DFT results

trigonal ordered HfSe$_{0.25}$S$_{0.75}$Te (#156), free-standing 2D crystal, 2 monolayers; r²SCAN+rVV10; density of electronic states g(E) within roughly 0.2 eV on either side of the Fermi level: 0.130 states/eV per atom
(100)-oriented orthorhombic YCu$_2$ surface (#74), film 4.2 angstroms in thickness; DFT-PBEsol; density of electronic states g(E) within roughly 0.2 eV on either side of the Fermi level: 0.858 states/eV per atom
(11$\bar{2}$0)-oriented trigonal HfNbN$_2$ surface (#164), film 6.0 angstroms in thickness; DFT (LDA); density of electronic states g(E) within roughly 0.2 eV on either side of the Fermi level: 0.637 states/eV per atom
(11$\bar{2}$0)-oriented rhombohedral CuZnSe$_2$ surface (#160), film 5.8 angstroms in thickness; DFT (r2SCAN); density of electronic states g(E) within roughly 0.2 eV on either side of the Fermi level: 0.853 states/eV per atom